Within HSE06, ordered Sc0.75Al0.25N in No. 12 is found to have a computed band-gap energy of 1.34 eV. Within MN12-SX, MgWN2 in P63/mmc (+1% biaxial strain in the (0001) plane) is found to have a computed band-gap energy of 1.43 eV. CdSnSTe in No. 123 was studied in r2SCAN, where its density of states N(E) averaged over approximately E_F ± 0.2 eV equals 0.156 states/eV per atom and its mean Fermi speed equals 7.352 10⁵ m/s. SbAl2NAs2 in No. 44 was studied in PBEsol, where its density of states N(E) averaged over approximately E_F ± 0.2 eV equals 0.296 states/eV per atom. Within PBEsol, PdAu4 in No. 71 is found to have a lowest zone-center optical phonon frequency (negative if imaginary) of 54.36 cm^-1. Within TASK, WGeO4 in Pnna (+2% biaxial strain in the (001) plane) is found to have a harmonic mean of the directional hole effective masses of 2.635 m₀. Sr2Pd4As3Pb in P-4m2 (-2.25% biaxial strain in the (110) plane, other dimensions held) was studied in PBEsol (remark: doubtful), where its E(ε) − E(0) equals 15.01 meV atom⁻¹. Within PBEsol, Be2CuScTe4 in No. 121 (remark: without LO-TO splitting) is found to have a top zone-centre optical mode of 459 cm^-1.